At the DFT (PBEsol) level, InAl<sub>4</sub>P<sub>4</sub>As (R3m, No. 160) (-2% uniaxial strain along [1-100]) shows a volume per atom of 22 Å^3/atom.
According to r2SCAN meta-GGA, CoZn (Pm-3m, No. 221) (remark: doubtful) has a total magnetic moment per atom of 0.5 Bohr magnetons per atom.
At the DD-RSH-CAM level, Gd<sub>2</sub>Si<sub>2</sub>O<sub>7</sub> (C2/m, No. 12) shows a largest on-site spin moment of 6.981 μ_B.
According to PET-OMat-S (machine-learned potential), Sc<sub>6</sub>Ag<sub>4</sub>AlIn (I4/mmm, No. 139) has a volume per atom of 21 Å^3/atom.
According to HSE06+BSE, Ba2GaNbO6 (I4/mmm) (on the lattice of Sr2GaNbO6) has an E<sub>b</sub>^exc of the direct-exciton ground state of 0.793 eV and a real part of the complex refractive index at 589 nm with excitonic effects of 2.251.
At the RPA@r2SCAN level, BiPS<sub>2</sub>I<sub>2</sub> (Pm, No. 6) shows a ΔE<sub>f</sub> of -0.3 eV per atom.
At the HSE06 hybrid DFT level, SrGeSSe (P4/mmm, No. 123) shows a theoretical E<sub>g</sub>^dir of 1.084 eV.
According to DFT (PBEsol), TaNiRhZn (I-4m2) has a volume per atom of 13 Å^3/atom.
According to DFT (PBEsol), Si<sub>7</sub>C (Pmm2, No. 25) (+1.2% uniaxial strain along [010]) (remark: without LO-TO splitting) has a top zone-centre optical mode of 689 1/cm.
According to mBJ, MgZnSe2 (R3m) has an orientationally averaged effective hole mass (harmonic average) of 0.513 m_e.
According to HSE06 hybrid DFT, CuCdGaS<sub>3</sub> (Cm, No. 8) has a volume per atom of 21 Å^3/atom.
At the evGW0@r2SCAN level, CaY2SnO6 (R3) (+4.5% biaxial strain in the (10-10) plane) shows a theoretical E<sub>g</sub>^dir of 5.459 eV.
According to DFT (PBEsol), NbTi<sub>2</sub>Ru (P4/mmm, No. 123) has an elastic stiffness coefficient c<sub>13</sub> of 125.6 GPa, an elastic stiffness coefficient c<sub>33</sub> of 221.1 GPa, an elastic stiffness coefficient c<sub>44</sub> of 77.39 GPa, a directionally averaged bare plasma frequency of 5.520 eV, an in-plane Drude plasma frequency of 6.127 eV and an unscreened plasma frequency along c of 4.042 eV.
According to r2SCAN meta-GGA, WC-type TaN (+1.5% biaxial strain in the (10-10) plane, other dimensions held) has an avg. NN distance r<sub>NN</sub> of 2.240 Å, a shortest center-to-vertex distance in the Ta coordination polyhedron of 2.240 Å and a longest Ta bond length in the first coordination shell of 2.254 Å.
According to PET-MAD-S 1.6 (machine-learned potential), CaLa<sub>2</sub>PtN (P4/mmm, No. 123) (remark: without LO-TO splitting) has a top zone-centre optical mode of 404 1/cm.
At the r2SCAN meta-GGA level, InAlP<sub>2</sub> (P-4m2, No. 115) (+1.5% biaxial strain in the (110) plane, other dimensions held) shows a strain energy per atom of 5.472 meV atom⁻¹ and an avg. in-plane stress (+ = tension) of 2.493 GPa.